First-principles data

Task: estimate the transition-state theory on HSE06-D3(BJ)//r²SCAN+rVV10 result for the reaction SiH3Cl(g) → SiH2Cl* + H* (dissociative adsorption) at the two atoms of the upper terrace's last dimer (bare Si and bare Si) on clean Si(001)-2×1 with rebonded SB steps (4.73 nm² cell) (remark: r2SCAN+rVV10 missed its lab check on barriers; the steps were kept buckled, though a level form with spins is lower in some methods).
Answer: log10 of the rate of crossing the barrier in s⁻¹ (from the gas at 1 Torr, per free site, 400 °C) 4.3, log10 of the rate of crossing the barrier in s⁻¹ (from the gas at 1 Torr, per free site, 600 °C) 3.7, log10 of the rate of crossing the barrier in s⁻¹ (from the gas at 1 Torr, per free site, 800 °C) 3.4, log10 of the rate of crossing the barrier in s⁻¹ (from the gas at 1 Torr, per free site, 1000 °C) 3.2, log10 of the rate constant of crossing the barrier in s⁻¹ (from the adsorbed state, 400 °C) 10.6 and log10 of the rate constant of crossing the barrier in s⁻¹ (from the adsorbed state, 600 °C) 10.7